DFT results

When a UAsTe(100) slab (space group P4/nmm) (film 6.1 angstroms in thickness) is calculated with PBEsol+SOC, the work function is 3.82 eV.
When a Mg3La4Co2(110) slab (space group P2/m) (film 9.9 angstroms in thickness) is calculated with HSE03, the work function is 2.81 eV.
When a HfFeRhAl(110) slab (space group F-43m) (film 10.8 angstroms in thickness) is calculated with HSE06 hybrid DFT (remark: doubtful), the work function is 4.28 eV.
We ran r2SCAN meta-GGA on a film, in (110) orientation, of HfTiMnRh (thickness ≈ 9 Å, Re substituted for the outermost Mn) (remark: doubtful: a missing or small moment may come from starting with too little spin, or none) and found that its work function is 4.56 eV.
When the (100) surface of ZrIr2In (space group I4/mmm) (6.4 Å film) is calculated with DFT-LDA, the work function is 4.48 eV.
When a MnAu2Ag(100) slab (space group I-4m2) (film 4.0 angstroms in thickness) is calculated with TASK, the work function is 4.14 eV.
We ran DFT-LDA on the (110) surface of Ti5In4 (space group I4/mmm) (7.1 Å film) and found that its work function is 4.46 eV.
When the (11-20) surface of BaSrZnAl (space group R3m) (4.5 Å film) is calculated with DFT (PBEsol), the work function is 2.74 eV.
When a MgLaRhSi2(100) slab (space group I-4m2) (film 10.3 angstroms in thickness) is calculated with HISS, the work function is 3.67 eV.
When a CaZn2Al2(100) slab (space group I4/mmm) (film 8.2 angstroms in thickness) is calculated with r2SCAN meta-GGA (remark: doubtful), the work function is 3.95 eV.
We ran DFT (PBEsol) on a L12 MnPt3(311) slab (film 4.7 angstroms in thickness) and found that its work function is 5.42 eV.
We ran TM on a PtAg(10-11) slab (space group R-3m) (film 9.6 angstroms in thickness) and found that its work function is 4.76 eV.
When a Zr2ZnN(11-20) slab (space group R-3m) (film 8.1 angstroms in thickness) is calculated with r²SCAN+SOC, the work function is 3.15 eV.
We ran HSE06 hybrid DFT on a (100) film of LaNiCuSi2 (about 8 Å thick (on the ordered crystal's own axes)) and found that its work function is 3.90 eV.
When the (0001) surface of Pt3Al2 (space group P63/mmc) (13.0 Å film) is calculated with r²SCAN+SOC, the work function is 4.87 eV.
We ran DFT (PBEsol) on a RhPt2Sn4(10-11) slab (space group R-3m) (film 3.6 angstroms in thickness) (remark: doubtful: the k-mesh, or the interpolation on it, may be too coarse) and found that its work function is 4.41 eV.